Br5ClCs2Nb [I4mm]; HSE06 hybrid DFT; calculated band gap 1.52 eV